Calculated properties

Compound & Symmetry & Case & Theory & Result & experimental value \\
\hline
orthorhombic Ba(OCN)I & Pnma, orthorhombic & - & r2SCAN+rVV10 & formation enthalpy -1.6 eV atom⁻¹ & - \\
cubic FeRh$_2$Zn & Fm-3m, cubic & - & DFT-PBEsol & ρ$_{el}$-ph (T = 300 K, lowest-resistivity direction) 7.80 μΩ cm; mean spin polarisation of the phonon-limited current 48 %; absolute value of the average spin polarisation of the phonon-limited current 48 %; max. current spin polarization P$_{max}$ over all directions (e–ph scattering only) 48 % & - \\
TlHgInTe4 & I-4 & - & r2SCAN with spin-orbit coupling & spin-orbit split-off energy Δ$_{SO}$ (r2SCAN) 0.785 eV; r²SCAN spin-splitting energy ΔE at the VBM 22 meV; r2SCAN-calculated Rashba SOC parameter α of the VB edge 1.30 eV Å; r2SCAN spin splitting at the conduction band minimum 21 meV; Rashba parameter at the conduction band minimum (r2SCAN) 1.41 eV Å & - \\
hexagonal Zr$_6$CuBi$_2$ & P-62m, hexagonal & - & phonons alone in PBEsol, at 300 K & electronic mean free path ℓ at T = 300 K 3.2 nm & - \\
orthorhombic AgO$_2$ & Pnnm, orthorhombic & - & DFT-r2SCAN & energy above the lowest-energy combination of other phases 133 meV/atom & - \\
triclinic Li$_7$NiMo$_2$O$_{10}$ & P-1, triclinic & - & derived from harmonic phonons (r2SCAN, with PBEsol+U's Born charges) & C$_V$ per unit volume at 298 K (r²SCAN, harmonic) 3.52 MJ/(m³·K) & - \\
Tc5ZnGa3Si6 & P1 & gap: G0W0, wavelength: 589, thickness: 500 & r2SCAN with independent particles and G0W0's gap & polarization anisotropy of the absorption onset 0.20 eV; abs. coeff. (589 nm) 34.03 per μm; photovoltaic efficiency limit for an absorber thickness of 500 nm 15.3 %; ion-clamped dielectric constant within the independent-particle approximation (IPA) 23.70 & - \\
monoclinic LaMgO(BO$_3$) & P2$_1$/c, monoclinic & - & DFT-r2SCAN & mean atomic volume 13 Å³ per atom & - \\
orthorhombic CsPa$_2$S$_6$ & Immm, orthorhombic & - & r2SCAN+rVV10 & mean atomic volume 25 Å³ per atom & - \\
cubic CoPtBe$_2$ & Fm-3m, cubic & - & DFT-PBEsol & theoretical electronic band gap 0.0 eV & - \\
cubic CaMgOsH$_6$ & F-43m, cubic & - & DFT-HSE06 & theoretical electronic band gap 4.3 eV & - \\
Li3PS4 & Pmn21 & - & r2SCAN, static, by perturbation theory & static powder SHG coefficient 3.95 pm/V; static SHG coefficient d for parallel polarizations in the optimal direction 5.84 pm/V & - \\
NaMg2Pt2 & I4/mmm & - & a learned potential, on a structure that the potential relaxed and DFT didn't & V$_{MLIP}$ (MLIP-relaxed geometry, not DFT-relaxed) 20.11 Å³ per atom; energy of formation ΔE$_f$ from a machine-learned interatomic potential at the geometry optimized with that potential rather than DFT -0.352 eV atom⁻¹; MLP-predicted formation energy with respect to competing phases for a structure relaxed by the MLP only, without DFT 306 meV/atom & - \\
tetragonal BaMgGeS$_4$ & I-4, tetragonal & - & DFT-HSE06 & theoretical direct gap E$_g$^dir 3.53 eV & - \\
orthorhombic SiBr$_2$ & Cmcm, orthorhombic & - & r2SCAN+rVV10 & crystal density 3.17 g/cm^3; energy of cohesion 3.28 eV atom⁻¹ & - \\
Mn5Si3-type Zr5Si3 & P63/mcm & - & DFT-r2SCAN & crystal density 5.82 g/cm^3; energy above the lowest-energy combination of other phases 22 meV/atom; energy of cohesion 6.17 eV atom⁻¹; electronic DOS g(E$_F$) 0.37 per eV per atom & density = 5.9 g/cm³ \\